With transition-state theory on r²SCAN+rVV10, we obtain for one Cl2 molecule in a-GeS2 (at one cell's bottleneck, in a ring of 9 Ge and 9 S atoms, centred 2.16 Å from the nearest atom of the undisturbed glass, closest contact Cl to S 3.08 Å) (remark: not checked against measurements; a learned potential made the glass; for the intact gas, which may also react with the glass; one of the path's saddles is unconfirmed, so the barrier may be too low; uncertain by an order of magnitude or more; a real film may be far more permeable) a log10(P in mol/m/s/Pa) for the given cell, dilute-gas regime, 200 °C of -18.2 and a log10(P in mol/m/s/Pa) for the given cell, dilute-gas regime, 400 °C of -17.3.

Calculations on Mn on Al's site in InAl3P4 (P-43m) (an ordered alloy) with r²SCAN with HSE06 band edges (remark: this method missed its lab check) yield a maximum stable charge state, q_max of 1 e and a lowest value of q among the stable charge states of -1 e.